Calculated properties

Crystal  Symmetry  Case  Method  Remark  Result
H-transfer step from adsorbed CH3CH2OH to the Pt(111) surface, CH3CH2OH* → CH2CH2OH* + H*  -  -  harmonic transition-state theory on optB88-vdW//rev-vdW-DF2  the same calculation in rev-vdW-DF2 missed its lab check on barriers  log10 of the forward rate constant in s⁻¹ (200 °C) 3.7; log10 of the forward rate constant in s⁻¹ (300 °C) 5.1; log10 of the forward rate constant in s⁻¹ (400 °C) 6.1; log10 of the backward rate constant in s⁻¹ (300 °C, per site at unit coverages) 5.3; log10 of the reaction probability per collision from the gas (300 °C) -5.1
cleavage of the Si-N bond in Si(OH)3-NHSiH3 (a Si3N4 model cluster) by aqueous F⁻  -  4 extra explicit H2O, [etchant] = 1 M, associative pathway  ωB97M-V/SMD//B3LYP-D4  this method missed its lab check  Gibbs energy of the product complex relative to the separated reactants (25 °C) -10.1 kJ/mol
GaAl3P4  P-43m  As on Al's site, an ordered alloy  HSE06  -  emission width at 300 K (electron capture at charge +2) 0.29 eV
SiGe (space group F-43m) doped with 3.7×10²⁰ cm⁻³ S occupying 1.56% of the Ge sublattice  -  alloy with chemical order, periodic uncharged dopants, r2SCAN-optimized lattice of the undoped material, site-symmetry group -43m, spin-orbit effects ignored  HSE06 on r2SCAN geometries  not checked against measurements  computed band gap of the undoped host 1.092 eV